Formula & Space group & Case & Method & Remark & Result & observed \\
\hline
Al$_{3}$Cr$_{4}$Ta & No. 123 & - & DFT (PBEsol) & - & unit-cell parameter a 3.056 Å; lattice constant c 11.87 Å; D$_{calc}$ 7.037 g/cm^3; mean nearest-neighbour distance 2.617 Å & - \\
L1₂-ordered AgPt$_{3}$ & - & - & SCAN & doubtful & near-Fermi-level density of states (DOS, window half-width ≈ 0.2 eV) 0.841 states/eV per atom & - \\
Ga$_{6}$Au$_{3}$Pd & No. 156 & - & DFT (PBEsol) & - & near-Fermi-level density of states (DOS, window half-width ≈ 0.2 eV) 0.315 states/eV per atom & - \\
wurtzite MgSe & - & -0.75% uniaxial strain parallel to [11$\bar{2}$0] & HSE06 hybrid DFT & - & mean lateral strain ε$_{lat}$ 0.256 % & - \\
Ag$_{3}$ZnCu$_{2}$Sc$_{6}$ & No. 107 & - & r2SCAN meta-GGA & - & second-order elastic constant C$_{33}$ 120.5 GPa; second-order elastic constant C$_{44}$ 54.28 GPa; Voigt-Reuss-Hill Poisson ratio ν$_{VRH}$ 0.308; polycrystalline longitudinal elastic wave velocity v$_{l}$ 4.942 km/s; polycrystalline shear wave velocity 2.601 km/s; θ$_{D}$ from the mean sound velocity 326.2 K & - \\
fcc Co & - & UUDD spin arrangement & WC & - & magnetization M 0.00 μB per atom & Co (fcc, Fm-3m): saturation moment per atom = 1.7 μB (approximate value) \\
InAl$_{5}$P$_{2}$As$_{4}$ & No. 156 & - & DFT (PBEsol) & - & hole conductivity effective mass (directional harmonic mean) 0.268 m_e & - \\
δ-TiH$_{2}$ & No. 225 & +1% uniaxial strain parallel to [110] & r2SCAN meta-GGA & - & lowest ω$_{opt}$(Γ) (< 0 if imaginary) 1061 cm^-1 & - \\